DFT results

Crystal; Symmetry; Case; Theory; Remark; Isotropic ²⁷Al HFCC [MHz]; ²⁷Al anisotropic hyperfine constant b (A∥ = a + 2b) [MHz]
α-Al₂O₃; No. 167; O-site C neighboring Al-site Hf, charge 0, spin 1/2, about C1 symmetry, nucleus: Al with 5 O at 1.83 to 2.09 Å and 1 C at 1.94 Å, 1.94 Å from the atom with the most spin; DD-PBE0 on HSE06 geometries; the isotropic part lacks core polarization; -26.0; 2.72
wurtzite AlN; P63mc; B on Al's site next to Ga on Al's site, charge +1, spin 1/2, about C1 symmetry, nucleus: Al with 4 N at 1.86 to 1.88 Å, 1.88 Å from the atom with the most spin, the higher in isotropic coupling's size of 2 such; HSE06; the isotropic part lacks core polarization; -28.2; 1.23